DFT results

r2SCAN+rVV10 gives Zn$_{6}$SeTe$_{5}$ (Pmm2) a hole effective mass (harmonic mean over directions) of 0.255 m_e.

DFT-r2SCAN gives NaAgCl6 (R-3) (remark: doubtful) a hole effective mass (harmonic mean over directions) of 3.475 m_e.

DFT-PBEsol predicts that ordered Mg$_{0.5}$Zn$_{0.5}$Se (P3m1) has a hole effective mass (harmonic mean over directions) of 0.343 m_e, a Hill-averaged shear modulus G$_{H}$ of 18.99 GPa, a Young's modulus (Voigt–Reuss–Hill average) of 51.12 GPa, an E − E(P$\bar{4}$m2) of 2.98 meV atom⁻¹ and a Poisson's ratio from the Hill-averaged bulk and shear moduli of 0.346.

DFT-r2SCAN gives Na$_{8}$Se$_{3}$O (Pm$\bar{3}$m) (remark: doubtful) a hole effective mass (harmonic mean over directions) of 1.389 m_e.

MS-B86bl gives Sr2LaNbO6 (I4/m) (remark: doubtful) a hole effective mass (harmonic mean over directions) of 2.818 m_e.

DFT-r2SCAN predicts that Zn2Cd2SSe2Te (Amm2) has a hole effective mass (harmonic mean over directions) of 0.249 m_e, a largest normal-mode wavenumber at the simulation cell's Brillouin-zone center of 253.2 cm⁻¹ and a mixing enthalpy with respect to Amm2 Cd$_{4}$SSe$_{2}$Te and Amm2 Zn$_{4}$SSe$_{2}$Te of 16.25 meV atom⁻¹.

DFT-PBEsol predicts that RbTaSI$_{2}$Cl$_{2}$ (C2) has a hole effective mass (harmonic mean over directions) of 1.788 m_e, a Hill-averaged shear modulus G$_{H}$ of 5.36 GPa, a Young's modulus (Voigt–Reuss–Hill average) of 13.02 GPa, a largest normal-mode wavenumber at the simulation cell's Brillouin-zone center of 441.0 cm⁻¹, a Poisson's ratio from the Hill-averaged bulk and shear moduli of 0.215 and a polycrystalline longitudinal sound velocity of 1.846 km s⁻¹.

DFT-r2SCAN gives lithium scandate (I$\bar{4}$2d) a hole effective mass (harmonic mean over directions) of 3.091 m_e.